- polar o-phase (Pca21) ZrO₂ (011) film with 6 layers of metal ions and vacuum on both sides, 3 adsorbed H₂O per face in a 38 Å² cell, negative face given 1 H⁺ taken from the positive face, polar direction c: r2SCAN+rVV10 (remark: not checked against measurements) mean bond length in cation layer 1 (counted from the polarization's positive face) 2.124 Å, mean bond length in cation layer 2 (counted from the polarization's positive face) 2.160 Å, mean bond length in cation layer 3 (counted from the polarization's positive face) 2.147 Å, mean bond length in cation layer 4 (counted from the polarization's positive face) 2.150 Å, mean bond length in cation layer 5 (counted from the polarization's positive face) 2.147 Å, mean bond length in cation layer 6 (counted from the polarization's positive face) 2.132 Å
- m-Hf₀.₅Zr₀.₅O₂ (001) slab in vacuum (P21/c, 6 cation layers), alternating Hf and Zr planes, 2 O per surface per 27 Å² cell replaced by 2 F each: r2SCAN+rVV10 (remark: not checked against measurements) mean bond length in cation layer 1 (counted from the surface, mean of both faces) 2.083 Å, mean bond length in cation layer 2 (counted from the surface, mean of both faces) 2.137 Å, mean bond length in cation layer 3 (counted from the surface, mean of both faces) 2.135 Å
- freestanding (110)-oriented tetragonal HfO₂ (P42/nmc) thin film with a thickness of 5 cation layers, indices based on a 3.6 × 3.6 × 5.2 Å unit cell, bare surfaces, symmetry preserved: r2SCAN+rVV10 (remark: not checked against measurements; keeps its phase only while its symmetry is held) mean bond length in cation layer 1 (counted from the surface, mean of both faces) 2.073 Å, mean bond length in cation layer 2 (counted from the surface, mean of both faces) 2.141 Å, mean bond length in cation layer 3 (counted from the surface, mean of both faces) 2.127 Å